DFT results

TeS₃(111) surface in Im-3m, 4.8 Å thick layer by PBE (remark: doubtful) => average DOS within approximately ±0.2 eV of the Fermi level 0.092 states/eV per atom